We ran DFT-HSE06 on Bi2SbAsS6Se2 (space group P1) and found that its calculated bandgap is 2.2 eV. We ran PBEsol+SOC on PdF2-type NiF2 (spins up-up-down-down) and found that its maximum spin magnetic moment on a single atom is 1.608 μ_B, its maximum absolute site-resolved orbital moment m_orb is 0.166 μ_B and its total energy relative to the ferromagnetically initialised calculation is -47.16 meV per Ni atom. As measured, NiF2 (rutile, P42/mnm) has an ordered moment of 2 μB (for Ni).